DFT results

crystal	system	theory	remark	energy gain on capture of a free Br atom (positive if bound) without change of the charge state +1 [eV]
Ga dangling bond with three N back-bonds plus an added Br atom near the interface between SiO2 and the polar faces of GaN	0.7 Å from the SiO2/Ga-face GaN(0001) interface (interface 1), on the GaN side	r²SCAN	one site in one model; the site was built around H, so may be tight; a lower structure may be missing; the passivant also bonds to other atoms; a nearby site is lower; a lower state of another sort isn't counted; not checked against measurements	0.87